DFT results

We ran PET-OMat-S (machine-learned potential) on Al₂Cu₃FeHf₂ in P3m1 and found that its energy of formation is -0.29 eV per atom.
When NbNaF₃ in Imma is calculated with PBEsol (remark: doubtful: the cells may be in different spin or electronic states, so their differences needn't come from the stated change), the energy of formation is -2.07 eV per atom.
When La2NiCd4Ge2 in I4/mmm is calculated with vdW-DF2, the energy of formation is -0.38 eV per atom.
We ran vdW-DF2 on RuCoNi2Si8 in R-3m (remark: doubtful: it includes the strain energy of another functional's geometry) and found that its energy of formation is 0.00 eV per atom.
When GaIn₃P₂Sb₂ in Amm2 is calculated with r2SCAN, the energy of formation is -0.24 eV per atom.
We ran r2SCAN+rVV10 on BaHfSe3 in I4/mcm (remark: doubtful: it includes the strain energy of another functional's geometry) and found that its energy of formation is -1.91 eV per atom.
When MgPd₂Pt in P4/mmm is calculated with PET-MAD-S 1.6 (machine-learned potential), the energy of formation is -0.55 eV per atom.
We ran PBEsol on IrSr₂O₄ in I4/mmm (remark: doubtful) and found that its energy of formation is -2.03 eV per atom.